DFT results

When an O vacancy holding one H in amorphous Ga-Zn oxide (Ga:Zn = 1:1) (charge +1, with H bonded to Ga at 1.59 Å, Zn at 2.17 Å, and 2.80 Å from the nearest O) is calculated with r2SCAN (remark: a learned potential made the glass; this method's wavenumbers just missed their lab check), the highest harmonic vibrational frequency of H is 1770 cm⁻¹ and the Bader charge of the hydrogen atom is -0.44 e.
When V_OH defect (one H inside an O vacancy) in a-In-Ga-Zn-O with In:Ga:Zn = 1:1:4 (charge -1, with H bonded to Zn at 1.63 Å, Ga at 1.85 Å, and 2.50 Å from the nearest O) is calculated with r2SCAN (remark: a learned potential made the glass; this method's wavenumbers just missed their lab check), the highest harmonic vibrational frequency of H is 1526 cm⁻¹ and the Bader charge of the hydrogen atom is -0.47 e.
When an H-occupied O vacancy in amorphous In-Ga oxide with In:Ga = 1:2 (charge -1, with H bonded to In at 1.80 Å, In at 2.11 Å, and 2.49 Å from the nearest O) is calculated with r2SCAN (remark: a learned potential made the glass; this method's wavenumbers just missed their lab check), the highest harmonic vibrational frequency of H is 1540 cm⁻¹ and the Bader charge of the hydrogen atom is -0.45 e.
When an O vacancy holding one H in amorphous In-Si oxide (In:Si = 14:1) (charge +1, with H bonded to In at 1.88 Å, In at 2.00 Å, In at 2.29 Å, and 2.46 Å from the nearest O) is calculated with r2SCAN (remark: a learned potential made the glass; this method's wavenumbers just missed their lab check), the highest harmonic vibrational frequency of H is 1434 cm⁻¹ and the Bader charge of the hydrogen atom is -0.47 e.
We ran r2SCAN on an H-occupied O vacancy in amorphous Ga-Zn oxide with Ga:Zn = 1:2 (charge +1, with H bonded to Ga at 1.67 Å, Zn at 1.97 Å, and 2.65 Å from the nearest O) (remark: a learned potential made the glass; this method's wavenumbers just missed their lab check) and found that its highest harmonic vibrational frequency of H is 1420 cm⁻¹ and its Bader charge of the hydrogen atom is -0.47 e.
When an O vacancy holding one H in amorphous In-Ga-Zn oxide (In:Ga:Zn = 1:1:2) (charge +1, with H bonded to Ga at 1.70 Å, Ga at 1.76 Å, and 2.60 Å from the nearest O) is calculated with r2SCAN (remark: a learned potential made the glass; this method's wavenumbers just missed their lab check), the highest harmonic vibrational frequency of H is 1549 cm⁻¹ and the Bader charge of the hydrogen atom is -0.46 e.
When H interstitial in amorphous InGaZnO4 (charge -1, with H bonded to Zn at 1.67 Å, Zn at 1.76 Å, and 2.56 Å from the nearest O) is calculated with r2SCAN (remark: a learned potential made the glass; this method's wavenumbers just missed their lab check), the highest harmonic vibrational frequency of H is 1450 cm⁻¹ and the Bader charge of the hydrogen atom is -0.45 e.
We ran r2SCAN on hydrogen interstitial defect in a-In-Zn-O, In/Zn = 2/1 (charge -1, with H bonded to Zn at 1.64 Å, In at 2.00 Å, and 2.62 Å from the nearest O) (remark: a learned potential made the glass; this method's wavenumbers just missed their lab check) and found that its highest harmonic vibrational frequency of H is 1567 cm⁻¹ and its Bader charge of the hydrogen atom is -0.46 e.
When V_OH defect (one H inside an O vacancy) in a-In-Ga-Zn-O with In:Ga:Zn = 3:2:1 (charge -1, with H bonded to In at 1.83 Å, In at 2.11 Å, In at 2.37 Å, and 2.43 Å from the nearest O) is calculated with r2SCAN (remark: a learned potential made the glass; this method's wavenumbers just missed their lab check), the highest harmonic vibrational frequency of H is 1434 cm⁻¹ and the Bader charge of the hydrogen atom is -0.48 e.
We ran r2SCAN on an O vacancy holding one H in amorphous In-Zn oxide (In:Zn = 1:1) (charge +1, with H bonded to Zn at 1.65 Å, In at 1.97 Å, and 2.69 Å from the nearest O) (remark: a learned potential made the glass; this method's wavenumbers just missed their lab check) and found that its highest harmonic vibrational frequency of H is 1495 cm⁻¹ and its Bader charge of the hydrogen atom is -0.46 e.
We ran r2SCAN on H_i in a-In-Ga-Zn-O (In:Ga:Zn = 2:3:1) (charge -1, with H bonded to In at 1.74 Å, and 2.54 Å from the nearest O) (remark: a learned potential made the glass; this method's wavenumbers just missed their lab check) and found that its highest harmonic vibrational frequency of H is 1667 cm⁻¹ and its Bader charge of the hydrogen atom is -0.37 e.
When hydrogen interstitial defect in a-In-Si-O, In/Si = 5/1 (charge -1, with H bonded to In at 1.70 Å, and 2.22 Å from the nearest O) is calculated with r2SCAN (remark: a learned potential made the glass; this method's wavenumbers just missed their lab check), the highest harmonic vibrational frequency of H is 1856 cm⁻¹ and the Bader charge of the hydrogen atom is -0.33 e.
We ran r2SCAN on hydrogen interstitial defect in a-Ga-Zn-O, Ga/Zn = 2/1 (charge -1, with H bonded to Zn at 1.63 Å, Ga at 1.87 Å, and 2.45 Å from the nearest O) (remark: a learned potential made the glass; this method's wavenumbers just missed their lab check) and found that its highest harmonic vibrational frequency of H is 1610 cm⁻¹ and its Bader charge of the hydrogen atom is -0.46 e.
We ran r2SCAN on H_i in a-In-Ga-Zn-O (In:Ga:Zn = 10:1:1) (charge -1, with H bonded to In at 1.87 Å, In at 2.20 Å, and 2.52 Å from the nearest O) (remark: a learned potential made the glass; this method's wavenumbers just missed their lab check) and found that its highest harmonic vibrational frequency of H is 1312 cm⁻¹ and its Bader charge of the hydrogen atom is -0.47 e.
We ran r2SCAN on V_OH defect (one H inside an O vacancy) in a-In-Ga-Zn-O with In:Ga:Zn = 1:2:1 (charge +1, with H bonded to Ga at 1.66 Å, Zn at 1.78 Å, and 2.89 Å from the nearest O) (remark: a learned potential made the glass; this method's wavenumbers just missed their lab check) and found that its highest harmonic vibrational frequency of H is 1550 cm⁻¹ and its Bader charge of the hydrogen atom is -0.45 e.
When one H atom captured by and sitting in an O vacancy of amorphous Ga2O3 (charge +1, with H bonded to Ga at 1.64 Å, Ga at 1.85 Å, and 2.54 Å from the nearest O) is calculated with r2SCAN (remark: a learned potential made the glass; this method's wavenumbers just missed their lab check), the highest harmonic vibrational frequency of H is 1664 cm⁻¹ and the Bader charge of the hydrogen atom is -0.46 e.
We ran r2SCAN on H_i in a-In-Ga-Zn-O (In:Ga:Zn = 2:2:1) (charge -1, with H bonded to In at 1.75 Å, and 2.50 Å from the nearest O) (remark: a learned potential made the glass; this method's wavenumbers just missed their lab check) and found that its highest harmonic vibrational frequency of H is 1683 cm⁻¹ and its Bader charge of the hydrogen atom is -0.38 e.
When H_i in a-In-Ga-Zn-O (In:Ga:Zn = 2:1:3) (charge -1, with H bonded to Zn at 1.58 Å, Zn at 1.86 Å, and 2.38 Å from the nearest O) is calculated with r2SCAN (remark: a learned potential made the glass; this method's wavenumbers just missed their lab check), the highest harmonic vibrational frequency of H is 1784 cm⁻¹ and the Bader charge of the hydrogen atom is -0.41 e.
When H_i in a-In-Ga-Zn-O (In:Ga:Zn = 5:1:6) (charge -1, with H bonded to Zn at 1.69 Å, In at 2.07 Å, In at 2.17 Å, and 2.44 Å from the nearest O) is calculated with r2SCAN (remark: a learned potential made the glass; this method's wavenumbers just missed their lab check), the highest harmonic vibrational frequency of H is 1504 cm⁻¹ and the Bader charge of the hydrogen atom is -0.50 e.
We ran r2SCAN on V_OH defect (one H inside an O vacancy) in a-In-Ga-Zn-O with In:Ga:Zn = 3:1:1 (charge +1, with H bonded to Ga at 1.66 Å, In at 1.99 Å, and 2.56 Å from the nearest O) (remark: a learned potential made the glass; this method's wavenumbers just missed their lab check) and found that its highest harmonic vibrational frequency of H is 1491 cm⁻¹ and its Bader charge of the hydrogen atom is -0.44 e.
When V_OH defect (one H inside an O vacancy) in a-In-Ga-Zn-O with In:Ga:Zn = 5:1:3 (charge -1, with H bonded to Zn at 1.73 Å, In at 1.96 Å, and 2.51 Å from the nearest O) is calculated with r2SCAN (remark: a learned potential made the glass; this method's wavenumbers just missed their lab check), the highest harmonic vibrational frequency of H is 1309 cm⁻¹ and the Bader charge of the hydrogen atom is -0.47 e.